Calculated properties

crystal  space group  case  functional  remark  result
polar orthorhombic (Pca21) Hf₀.₅Zr₀.₅O₂ with Ba on 3.12% of the cation sites and compensating vacancies on 1.56% of the O sites  -  (001) film, +2% biaxial strain, Zr₁₆Hf₁₅BaO₆₃ SQS cell, single domain, axis 1 = long axis, axis 3 ∥ P (fluorite reference)  r2SCAN  not checked against measurements  elastic constant C11 169 GPa; elastic constant C22 329 GPa; elastic constant C33 331 GPa; elastic constant C23 95 GPa; elastic constant C13 40 GPa; elastic constant C12 39 GPa
the reaction Mo(C6H6)(CO)* → Mo(C6H6)* + CO* on Mo(110)  -  -  harmonic transition-state theory on rev-vdW-DF2  this method missed its lab check on barriers; an earlier saddle may be higher  log10 kb (s⁻¹ per site, unit coverages) at 300 °C 12.1
hexagonal La₂O₃  -  aluminum substitutional on lanthanum (AlLa), ground-state structure at each charge state q  HSE06  the supercell may bias an open shell's anisotropy; unreliable, as a carrier is only weakly bound; not checked against measurements  thermodynamic transition level ε(0/-1) relative to the valence band maximum at a hydrostatic volumetric strain of -1.5% 4.857 eV; thermodynamic transition level ε(0/-1) relative to the valence band maximum at a hydrostatic volumetric strain of +1.5% 4.815 eV; defect level E(0/-1) − Ev, (001) biaxial strain of -2% 4.920 eV; defect level E(0/-1) − Ev, (001) biaxial strain of +2% 4.662 eV; Fermi level above EV at which the stable charge state changes between 0 and -1, for the lowest-energy defect orientation at -1% strain under uniaxial stress along [100] 4.808 eV; Fermi level above EV at which the stable charge state changes between 0 and -1, for the lowest-energy defect orientation at +1% strain under uniaxial stress along [100] 4.802 eV
a-InGaZnO₄ model prepared by cooling at 270 K/ps  -  In atom (bonded to 4 O and 1 H; to 6 O without the defect; 1.98 Å from the defect) at an O vacancy holding one H (charge -1; as H on metal; the missing O was bonded to 2 In, 1 Ga and 1 Zn; nearest metals Zn at 1.8 Å, In at 1.8 Å, Ga at 1.9 Å, In at 2.7 Å and Ga at 3.3 Å)  HSE06 on r2SCAN geometries  such values missed their lab check, which had only other elements; a learned potential made the glass; it may ionize in a larger cell; metals trap two of the electrons, and in HSE06 such forms are almost never as stable as charge +1; includes a lasting rearrangement of the glass  ¹¹⁵In quadrupolar coupling constant C_Q 150 MHz
amorphous indium-gallium oxide (3:1 In:Ga)  -  In atom (bonded to 6 O; to 5 O without the defect; 2.69 Å from the defect) at interstitial H (charge -1; as a hydroxyl; nearest metals In at 2.7 Å, In at 2.7 Å, In at 2.7 Å, In at 2.8 Å and In at 2.9 Å)  r2SCAN  not checked against measurements; a learned potential made the glass; it may ionize in a larger cell; metals trap two of the electrons, and in HSE06 such forms are almost never as stable as charge +1; without the cell's charged background, about 0.2 eV higher per unit of positive charge; with the core hole its sign may differ  In 1s XPS binding energy shift (initial-state approximation) referenced to the mean of all In sites in the defect-free film -0.34 eV; In 1s BE shift (initial state only, same atom, defective minus pristine) -0.38 eV
reaction 3 Mo(CO)6(g) + SiH4(g) → Mo3Si(s) + 18 CO(g) + 2 H2(g)  -  -  RPBE//rev-vdW-DF2  this method missed its lab check, putting depositions too far uphill  ΔE_rxn (electronic) 12.40 eV; Gibbs reaction energy at 200 °C, all gases at 1 bar each 0.63 eV; Gibbs reaction energy at 300 °C, all gases at 1 bar each -1.61 eV; Gibbs reaction energy at 400 °C, all gases at 1 bar each -3.82 eV
the gas-phase dissociation AsH2Cl⁻ → AsHCl + H⁻  -  -  ωB97M-V//ωB97X-D3(BJ)  not checked against measurements  energy of dissociation at 0 K 3.02 eV
In3 Pd2  P-3m1  -  r2SCAN+SOC  not checked against measurements  AFS (sum of spin-up and spin-down) 20.6 Å⁻²; Fermi velocity averaged over the Fermi surface 10.1 ×10⁵ m/s; density of states at the Fermi level 0.268 states/(eV atom)
LiNi2Si  Fm-3m  r2SCAN structure  LAK  -  Fermi velocity averaged over the Fermi surface 5.94 ×10⁵ m/s
WO₂Cl₂(ads) on Si-terminated WSi₂(112), tetragonal phase  -  -  optB88-vdW//rev-vdW-DF2  the same calculation in rev-vdW-DF2 missed its lab check on binding energies  harmonic-oscillator adsorption free energy at 10 Pa, 200 °C -1.54 eV; harmonic-oscillator adsorption free energy at 10 Pa, 300 °C -1.26 eV; harmonic-oscillator adsorption free energy at 10 Pa, 400 °C -0.97 eV
β-Si3N4(0001) with 6.0 OH and 6.0 NH per nm²  -  ordered monolayer of the silanetriol C8H20O3Si (O-H* + R-Si(OH)3 → O-Si(OH)2R* + H2O, R = octyl), 2 molecules per nm², 1 per cell  r2SCAN+rVV10 on rev-vdW-DF2 geometries  not checked against measurements; the silanes aren't cross-linked  reaction energy per molecule relative to the uncoated surface and gas-phase molecules (negative = favorable) -1.22 eV
bare Cu(100)  -  ordered monolayer of the thiol C12H23F3S (R-SH → RS* + ½ H2, R = 12,12,12-trifluorododecyl), 3.16 molecules per nm², 1 per cell  rev-vdW-DF2  this kind of calculation missed its lab check; without the metal adatoms that real thiolates bind; such changes were mostly too negative  work function change upon coating -0.72 eV
bare Ru(0001)  -  Ru atom (bonded to 6 C, and to 3 Ru of the surface) of intact adsorbed (2,4-dimethylpentadienyl)(ethylcyclopentadienyl)ruthenium, coverage 0.99 per nm²  PBEsol ΔSCF on r2SCAN+rVV10 geometries  not checked against measurements; partly dissociated, with a bond stretched by over 18%; less sure for a transition metal in a compound  core-level Ru 3d5/2 binding-energy shift (relative to Ru bonded to 10 C in gaseous Ru(EtCp)(dmpd), after adding the adsorbate-free surface's work function) -0.62 eV
the reaction HiPr-amd* → iPr-amd* + H* on Co(0001)  -  HiPr-amd: N,N'-diisopropylacetamidine, iPr-amd: N,N'-diisopropylacetamidinate  r2SCAN+rVV10//rev-vdW-DF2  not checked against measurements  reaction energy at infinite separation of the adsorbed species -0.67 eV
missing oxygen atom in amorphous In-Ga oxide with an In-to-Ga atomic ratio of 1:2  -  sample #5, 180 atoms  HSE06 + transition-state theory with r2SCAN prefactors  a learned potential made the glass; not checked against measurements  log10 diffusion coefficient (cm²/s) of the defect with charge +2 at T = 100 °C -16.5; log10 diffusion coefficient (cm²/s) of the defect with charge +2 at T = 200 °C -13.4; log10 diffusion coefficient (cm²/s) of the defect with charge +2 at T = 300 °C -11.4; log10 diffusion coefficient (cm²/s) of the defect with charge +2 at T = 400 °C -10.0
Li_i in amorphous Ta₃₆Si₁₄N₅₀  -  inserted into the largest voids, then relaxed, average over sites  RPBE on r2SCAN geometries  not checked against measurements; a learned potential made the glass; the glass settled further at some sites  solution energy relative to bulk Li -0.95 eV